Calculated properties

| Formula | Case | Functional | Remark | Result |
|---|---|---|---|---|
| Si40C44H60 model of a-SiC:H at 42 at% H | reaction Si-Si + HBr → Si-Br + H-Si of one molecule with one Si-Si bond, reaction at the bond whose TS lies lowest of those examined | r2SCAN on r2SCAN+rVV10 geometries | barely checked against measurements; the glass is a bond-switching model; probably about 0.2 eV too low, to judge by coupled cluster on molecules | barrier to reaction from the molecule's energetically most favourable state beside the bond 0.87 eV |
| hydrogenated amorphous silicon, with 10% H (modelled as H12Si108) | reaction Si-H + HBr → Si-Br + H2 of one molecule with one Si-H bond, at the bond with the lowest transition state found | rev-vdW-DF2 on r2SCAN+rVV10 geometries | barely checked against measurements; a learned potential made the glass; probably about 0.2 eV too low, to judge by coupled cluster on molecules; the molecule may have easier ways to react; a higher saddle may lie on the way | barrier to reaction from the molecule's energetically most favourable state beside the bond 0.09 eV |
| β-Si3N4(0001) with 6.0 × 10¹⁴ Cl/cm² and 6.0 × 10¹⁴ NH/cm² | etch step (*N)SiCl3 + Cl2(g) → *NCl + SiCl4(g) (Cl2 breaking the last Si-N back bond; once the site has reacted with 2 HCl), 1.50 nm² slab model | HSE06-D3(BJ)//r2SCAN+rVV10 with a ωB97M-V cluster correction | r2SCAN+rVV10 missed its lab check on barriers; a lower path may exist; includes the strain of a crowded layer | reaction barrier measured from the adsorbed initial state 2.81 eV; barrier height relative to the separated reactants 2.58 eV; energy barrier for the back reaction from the adsorbed product complex 3.64 eV; overall energy barrier (largest increase from any state to a subsequent one, including desorption) 2.81 eV |
| Si0.5Ge0.5(100), with OH on each dimer's Si and H on its Ge, on alternate sides of the row | reaction O-H* + WF6 → O-WF5* + HF (first ligand exchange), lateral cell area of 1.22 nm² | RPBE//r2SCAN+rVV10 | r2SCAN+rVV10 missed its lab check on barriers; one random arrangement of the alloy | activation energy with respect to the adsorbed reactant 0.44 eV; transition state energy with respect to the isolated reactants 1.13 eV; reverse barrier height with respect to the products in their adsorbed state 1.32 eV; overall energy barrier including desorption (largest rise from any state to a later one) 1.13 eV |
| zinc-blende-structure ZnS(110), clean | etch step CF3I(g) → CF3 (on 1 S) + I (on 1 Zn) (CF3I breaking its C-I bond), A = 1.22 nm² per surface cell | rev-vdW-DF2//r2SCAN+rVV10 | not checked against measurements | reaction barrier with respect to the adsorbed reactant 1.79 eV; TS energy relative to separated reactants 1.30 eV; reverse barrier 2.12 eV; overall barrier (largest rise from any state to a later one) 1.79 eV |
| otherwise unpassivated InN(10-10) surface | reaction H* + H* → H2(g) (recombinative desorption) at two top atoms that face each other across a trough (In-H and N-H), lateral cell area of 1.61 nm² | HSE06-D3(BJ)//r2SCAN+rVV10 | r2SCAN+rVV10 missed its lab check on barriers | activation energy 1.62 eV; reverse barrier height with respect to the products in their adsorbed state 0.06 eV; overall energy barrier including desorption (largest rise from any state to a later one) 1.73 eV |
| Ge(111), with one H on each top Ge atom | etch step (*Ge)GeH2(OH) + HF(g) + H2O(g) → *GeH + GeH2F(OH)(g) + H2O(g) (HF breaking the last Ge-Ge back bond, with H2O as the proton's relay), 1.25 nm² cell | HSE06-D3(BJ)//r2SCAN+rVV10 with a ωB97M-V cluster correction | r2SCAN+rVV10 missed its lab check on barriers | reaction barrier measured from the adsorbed initial state 1.69 eV; barrier height relative to the separated reactants 0.76 eV; energy barrier for the back reaction from the adsorbed product complex 1.37 eV; overall energy barrier (largest increase from any state to a subsequent one, including desorption) 1.69 eV |
| alpha-cristobalite SiO2 (101) surface, single silanol coverage 4.9 /nm² | reaction O-ZnCl* + Sb(SiMe3)3 → O-Zn(Sb(SiMe3)2)* + SiMe3Cl (ligand swap with a co-reactant; following O-H* + ZnCl2 → O-ZnCl* + HCl; the grafted Zn is bonded to one O and one OH of the surface), lateral cell area of 1.63 nm² | ωB97M-V//r2SCAN+rVV10 | not checked against measurements; a lower path may exist | activation energy with respect to the adsorbed reactant 1.52 eV; transition state energy with respect to the isolated reactants -0.07 eV; reverse barrier height with respect to the products in their adsorbed state 1.22 eV |
| H-terminated 4H-SiC(0001) (one H per surface Si atom) | etch step (*C)3Si• + CHF3(g) → (*C)3SiF + CHF2(g) (the dangling bond taking F from CHF3), 0.98 nm² slab model | HSE06-D3(BJ)//r2SCAN+rVV10 with a ωB97M-V cluster correction | r2SCAN+rVV10 missed its lab check on barriers; on the hexagonally stacked one of this polytype's two terraces; semilocal DFT tends to lower or remove radicals' barriers | reaction barrier measured from the adsorbed initial state 1.22 eV; barrier height relative to the separated reactants 1.09 eV; energy barrier for the back reaction from the adsorbed product complex 2.50 eV; overall energy barrier (largest increase from any state to a subsequent one, including desorption) 1.22 eV |
| monoclinic HfO2(-111), hydroxylated with 2.3 nm⁻² terminal OH, 2.3 nm⁻² bridging OH and 2.3 nm⁻² H2O | reaction O-H* + SiH(NMe2)3 → O-SiH(NMe2)2* + HNMe2 (first ligand exchange), lateral cell area of 1.31 nm² | RPBE//r2SCAN+rVV10 | r2SCAN+rVV10 missed its lab check on barriers | energy barrier from a local minimum to a saddle point, largest along the path 1.44 eV; transition state energy with respect to the isolated reactants 2.09 eV; back-reaction barrier (largest minimum-to-saddle climb) 1.83 eV; overall energy barrier including desorption (largest rise from any state to a later one) 2.09 eV |
| clean AlN (10-10) facet | reaction Mg(C5H5)2(g) → MgC5H5* + C5H5* (dissociative adsorption; MgC5H5 goes to the Al atom and C5H5 to the N atom) at two top atoms that face each other across a trough (bare Al and bare N), lateral cell area of 1.23 nm² | HSE06-D3(BJ)//r2SCAN+rVV10 | r2SCAN+rVV10 missed its lab check on barriers; a higher saddle may lie on the way; a lower path may exist; crowded by its periodic images; the saddle covers only part of the step | activation energy with respect to the adsorbed reactant 3.88 eV; transition state energy with respect to the isolated reactants -0.07 eV |
| otherwise H-covered Ge(001)-2×1 | reaction SiH3CH3(g) → SiH3* + CH3* (dissociative adsorption; SiH3 goes to the Sn atom and CH3 to the Ge atom) at the two atoms of one dimer (bare Ge and bare Sn), 2.56 nm² cell | HSE06-D3(BJ)//r2SCAN+rVV10 with a ωB97M-V cluster correction | r2SCAN+rVV10 missed its lab check on barriers; the saddle covers only part of the step | activation energy with respect to the adsorbed reactant 1.53 eV; transition state energy with respect to the isolated reactants 0.94 eV |